| Compound | Symmetry | System | Method | Result |
|---|---|---|---|---|
| CdInGaSiO6 | No. 146 | - | optB88-vdW | mean electron mass 0.20 electron masses |
| Sr4CdHgAs4 | Cm | +0.5% biaxial strain in the (001) plane | r²SCAN | volume 29.1 Å³ per atom |
| IrRhPt4Al6 | No. 139 | - | HISS | density of states within about 0.4 eV of the Fermi level 0.226 states/eV per atom |
| NbVF6 | No. 139 | +1.5% isotropic strain within the (001) plane | GGA-PBEsol | lattice constant a 5.727 Å; lattice constant c 7.897 Å; density 3.306 g/cm³; mean distance to the nearest neighbour 1.998 Å; shortest distance from F to its first shell of neighbours 1.972 Å; longest distance from F to its first shell of neighbours 2.027 Å |
| PdB | No. 63 | - | LDA | density of states within about 0.2 eV of the Fermi level 0.321 states/eV per atom; mean Fermi velocity 5.751 10⁵ m/s |
| KCu3O2 | No. 3 | - | r²SCAN | mean electron mass 1.15 electron masses |
| Nb2MoCo | P4/mmm | +1.2% uniaxial strain along [001] | GGA-PBEsol | volume 15.2 Å³ per atom |
| MnNi4Ga3 | R-3m | - | r²SCAN | net moment 0.58 μB per atom |